First-principles data

At the DFT (r2SCAN) level, Sc3Ru3Sn2Si (space group P-62m) shows a Sn 5p PDOS per atom integrated over occupied states of 3.1, an occupied Sn 5p band center relative to the Fermi level of -2.94 eV, a Si 3p PDOS per atom integrated over occupied states of 2.8 and an occupied Si 3p band center relative to the Fermi level of -4.26 eV. According to DFT (r2SCAN), AuZn11In (space group C2/m) has a density of electronic states at ε_F of 0.28 per eV per atom. At the r2SCAN+rVV10 level, Pr3AlN (space group Pm-3m) shows a colour parameter L* of 81, an a* (CIELAB colour) of -1, a b* value of 6 and a C* value in CIELAB color space of 6. At the DFT (r2SCAN) level, TiRh2 (space group Cmmm) shows a product of resistivity and electron mean free path along the least favourable axis of 17.4 ×10⁻¹⁶ Ω m². According to DFT (r2SCAN), Ti2TaAl5 (space group I4/mmm) has a nearest-neighbour bond length d(Ti–Al) of 2.75 Å and a nearest-neighbour bond length d(Ta–Al) of 2.78 Å. According to DFT (r2SCAN), Ca2Zn7Ga (space group P-4m2) has a Zn 3d PDOS per atom integrated over occupied states of 10, an occupied Zn 3d band center relative to the Fermi level of -7.48 eV, a Ga 4s PDOS per atom integrated over occupied states of 1.6, an occupied Ga 4s band center relative to the Fermi level of -6.34 eV, a Ga 4p PDOS per atom integrated over occupied states of 3.5 and an occupied Ga 4p band center relative to the Fermi level of -2.74 eV. According to DFT (r2SCAN), LaRh2GaSn (space group P4/nmm) has an orbital-resolved DOS at E_F for Sn 5p (eV⁻¹ per Sn atom) of 0.44. At the r2SCAN+U level, SrCo3(CO3)4 (space group R3) shows an absolute value of the nuclear quadrupole coupling constant of cobalt of 96.6 MHz and a highest Co NQR frequency of 20.5 MHz. At the DFT (r2SCAN) level, BaCaCuGe3 (space group Fmmm) shows a Ba 5p PDOS per atom integrated over occupied states of 6.0, an occupied Ba 5p band center relative to the Fermi level of -13.58 eV, a Cu 3d PDOS per atom integrated over occupied states of 9.8, an occupied Cu 3d band center relative to the Fermi level of -3.26 eV, a Ge 4s PDOS per atom integrated over occupied states of 1.5 and an occupied Ge 4s band center relative to the Fermi level of -8.77 eV. At the r2SCAN shifted to the HSE06 gap level, LiAgRhF5 (space group C2/c) shows a zero-frequency electronic refractive index of 1.69, a high-frequency relative permittivity of 2.85, a refractive index at 589 nm of 1.72, a Δn (long-wavelength limit) of 0.059, a double refraction for 589 nm light of 0.087 and an Abbe number of 24. At the DFT (r2SCAN) level, CsF4 (space group P21/c) shows an average Bader charge of Cs of 0.96 e and an average Bader charge of F of -0.24 e. At the r2SCAN+rVV10 level, RbNa2AcCl6 (space group R3) shows a conduction-band density-of-states effective mass of 0.46 m0, an effective DOS N_c (T = 300 K) of 7.9e+18 cm^-3, a ΔE to next CB of 0.59 eV, an effective hole mass of 12 m0, a DOS effective mass m*_DOS (holes) of 17 m0 and a hole effective density of states (Nv) at 300 K of 1.7e+21 cm^-3. According to DFT (r2SCAN), Mg2PtGe (space group P63/mmc) has a spectral reflectance R(λ) at 450 nm of 50 %, a spectral reflectance R(λ) at 550 nm of 53 %, a spectral reflectance R(λ) at 633 nm of 53 % and a spectral reflectance R(λ) at 650 nm of 53 %. According to DFT (r2SCAN), TlAgSeO4 (space group I-4) has an electric field gradient V_zz at Tl of 3.43 ×10²¹ V/m², a (V_xx − V_yy)/V_zz at the Tl site of 0.00, an electric field gradient V_zz at Ag of 14.8 ×10²¹ V/m², a (V_xx − V_yy)/V_zz at the Ag site of 0.00, an electric field gradient V_zz at Se of 0.49 ×10²¹ V/m² and a (V_xx − V_yy)/V_zz at the Se site of 0.00. At the DFT (r2SCAN) level, Sr2NiZn2 (space group C2/m) shows a density of electronic states at ε_F of 0.68 per eV per atom. At the r2SCAN+rVV10 shifted to the HSE06 gap level, KTlPdBr4 (space group Pmmm) shows a computed E_onset − E_g of 1.14 eV, an optical absorption edge at 10 μm⁻¹ (direct transitions only) of 3.56 eV, an α_direct at λ = 589 nm of 0.016 per μm and a photovoltaic efficiency limit of a 0.5 μm film from direct optical transitions of 4.1 %.